First-principles data

When a free-standing (101) film of 3 cation layers cut from tetragonal (P42/nmc) ZrO2 (indexed on a 3.6 × 3.6 × 5.2 Å cell, with 4 H2O taken up on each face per 45 Å² cell) is calculated with PBEsol on r2SCAN+rVV10 geometries (remark: the same calculation in r2SCAN+rVV10 missed its lab check), the specific surface energy (mean of both faces, relative to the crystal and free H2O at 0 K) is -0.3 J/m^2 and the E_ads per H₂O on the clean slab (negative if exothermic) is -1.083 eV.